According to hybrid DFT (HSE06), O vacancy in the vicinity of the a-In2O3/a-HfO2 interface (a-In2O3 side of interface 1, d = 0.6 Å) (remark: one site in one model; shallow levels aren't counted; a lower structure may be missing) has a stable charge across the gap of amorphous In2O3 of 2 e.